Formula, Symmetry, Functional, Formation energy [eV/atom]
LaGaO2, "P21, #4", r2SCAN, -2.72
RhInSb2, "P21/c, #14", r²SCAN+rVV10, -0.29